Computed values

We ran PBE on the (010) facet of orthorhombic ordered Hf₀.₅Ti₀.₅O₂ (space group No. 18) (10.1 Å thick layer) and found that its CBM depth below vacuum is 3.88 eV.
When an atomically thin sheet of hexagonal WSeTe (space group No. 186) (1 monolayer) is calculated with r2SCAN+rVV10 (remark: doubtful), the CBM depth below vacuum is 3.17 eV.
When the (112̄0) facet of trigonal La₂O₂Se (lanthanum oxyselenide) (space group No. 164) (4.0 Å thick layer) is calculated with HSE06@PBE, the CBM depth below vacuum is 1.54 eV.
We ran PBEsol on the (010) facet of orthorhombic ordered K₀.₅Li₀.₅AuS (space group No. 38) (14.7 Å thick layer) (remark: doubtful: the cells may differ in a second way, such as a distortion that only some of them made, so their differences needn't come from the stated change) and found that its CBM depth below vacuum is 3.14 eV.
We ran r2SCAN+D3(BJ) on an atomically thin sheet of CdI2-type magnesium bromide (space group No. 164) (2 ML) and found that its CBM depth below vacuum is 2.17 eV.
We ran HSE06 on the (11-20) surface of YAlO3 (space group R-3c) (10.5 Å film) and found that its CBM depth below vacuum is 1.99 eV.
When the (001) surface of alpha-cristobalite SiO2 (space group P41212) (6.8 Å film) is calculated with HSE06@PBE, the CBM depth below vacuum is 3.68 eV. Experiment gives SiO2 (amorphous) an electron affinity of 0.9 eV (300 K, approximate).
When the (112̄0) facet of rhombohedral CsCrS₂ (space group No. 166) (7.3 Å thick layer) is calculated with r2SCAN, the CBM depth below vacuum is 2.49 eV.
We ran PBEsol on the (110) facet of orthorhombic ordered PbTe₀.₅Se₀.₅ (space group No. 26) (9.6 Å thick layer) and found that its CBM depth below vacuum is 4.10 eV.
When the (110) facet of zinc-blende cadmium telluride (4.7 Å thick layer) is calculated with HSE06@PBE, the CBM depth below vacuum is 3.21 eV. Measurements on CdTe (F-43m) find an electron affinity of 4.2 eV.
When the (112̄0) facet of rhombohedral ordered Sc₀.₅In₀.₅N (space group No. 166) (8.2 Å thick layer) is calculated with HSE06, the CBM depth below vacuum is 3.39 eV.
When an atomically thin sheet of tetragonal LiSbO₂ (space group No. 99) (3 ML) is calculated with rev-vdW-DF2 (remark: doubtful), the CBM depth below vacuum is 3.59 eV.
When the (112̄0) facet of trigonal Zn₂PI (space group No. 156) (8.1 Å thick layer) is calculated with PBE, the CBM depth below vacuum is 3.42 eV.
We ran PBEsol on a sheet of Sn2S3Se and found that its CBM depth below vacuum is 5.28 eV.
We ran HSE06@PBE on the (112̄0) facet of trigonal AlBNP (space group No. 156) (6.3 Å thick layer) and found that its CBM depth below vacuum is 3.02 eV.
When the (112̄0) facet of trigonal GaAl₂Sb₃ (space group No. 156) (4.4 Å thick layer) is calculated with PBEsol, the CBM depth below vacuum is 3.78 eV.